Computed values

ZrAuCu in P-6m2, (11-20) surface, 6.7 Å film by HISS => work function 4.34 eV
tetragonal Sr2SnSb2 in P4/mbm, no. 127, (100) slab, t_film = 16.4 Å by GGA-PBEsol => work function 3.00 eV
tetragonal YHf4Co5 in P4/mmm, no. 123, (110) slab, t_film = 8.9 Å by HSE12s (remark: doubtful) => work function 3.95 eV
tetragonal NbSn2 in I4/mmm, no. 139, (100) slab, t_film = 3.6 Å by GGA-PBEsol => work function 4.34 eV
RuRh4Pt4, thin film exposing the (100) face, thickness t ≈ 8 Å (ordered-cell indices) by HSE => work function 4.53 eV
Cu2TiTe3, 2D sheet by r²SCAN => work function 4.53 eV
Cu8Sn in I4/mmm, (001) surface, 3.7 Å film by HISS (remark: doubtful) => work function 4.38 eV
hexagonal ZrCrGe in P-62m, no. 189, (10-10) slab, t_film = 17.5 Å by WC => work function 3.43 eV
monoclinic Sc2V2O7 in C2/m, no. 12, (010) slab, t_film = 4.4 Å by GGA-PBEsol => work function 2.60 eV
tetragonal Ta2Ru in I4/mmm, no. 139, (001) slab, t_film = 14.5 Å by r2SCAN+SOC => work function 4.29 eV
orthorhombic AgCu5 in Cmmm, no. 65, (010) slab, t_film = 10.9 Å by LDA => work function 4.79 eV
orthorhombic Ti3Ru in Immm, no. 71, (010) slab, t_film = 8.9 Å by rMS-RPBEl => work function 4.38 eV
BaRhIn2, thin film exposing the (001) face, slab thickness of about 8 Å by HSE => work function 3.54 eV
tetragonal SrNi4P2 in P4_2/mnm, no. 136, (001) slab, t_film = 3.5 Å by vdW-DF-cx => work function 2.69 eV
Au3Cu2, thin film exposing the (001) face, ~13 Å thick ({111} of the parent tetragonal lattice), outermost Au replaced by Pd by vdW-DF3-opt2 => work function 4.99 eV
La3Mn2N5 in Immm, (100) surface, 5.4 Å film by HISS (remark: not the ground state; doubtful: this k-mesh is coarse for a metal) => work function 3.14 eV